First-principles data

crystal  space group  system  method  remark  change in beryllium 1s binding energy from its perfect-crystal value [eV]
wurtzite BeO  P63mc  vacancy of O, charge +2, atom: Be with 3 O at 1.54 to 1.55 Å, 2.1 Å from the defect  PBEsol ΔSCF on r2SCAN geometries  such values missed their lab check, which had only other elements  1.81